Computed values

Au3Rb (P-62m, no. 189)
functional: r²SCAN
lowest plasma frequency ω_p along any direction: 2.48 eV
intraband plasma frequency maximised over crystal directions: 7.70 eV
root mean square Fermi velocity: 13.56 10⁵ m/s
resistivity–mean free path product: 16.5 10⁻¹⁶ Ω m²
ρλ along the best axis: 11.9 10⁻¹⁶ Ω m²
(ρλ)_max (worst axis): 68.3 10⁻¹⁶ Ω m²

PdSrP (P-6m2, no. 187)
functional: GGA-PBEsol
lowest plasma frequency ω_p along any direction: 0.66 eV
intraband plasma frequency maximised over crystal directions: 5.89 eV
root mean square Fermi velocity: 6.33 10⁵ m/s
resistivity–mean free path product: 15.9 10⁻¹⁶ Ω m²
ρλ along the best axis: 10.7 10⁻¹⁶ Ω m²
(ρλ)_max (worst axis): 639.2 10⁻¹⁶ Ω m²